{"compound": "BrF3", "space_group": "Cmc21", "method": "AFQMC on cohesion (against r2SCAN+rVV10)", "AFQMC correction to E_coh [eV atom⁻¹]": -0.18}
{"compound": "Tl2CdGeTe4", "space_group": "I-42m", "method": "AFQMC on cohesion (against r2SCAN+rVV10)", "AFQMC correction to E_coh [eV atom⁻¹]": -0.10}
{"compound": "ZnBe5N4", "space_group": "P3m1", "method": "AFQMC on cohesion (against r2SCAN)", "AFQMC correction to E_coh [eV atom⁻¹]": -0.11}
{"compound": "B2CN2", "space_group": "R3m", "method": "AFQMC on cohesion (against r2SCAN)", "AFQMC correction to E_coh [eV atom⁻¹]": -0.01}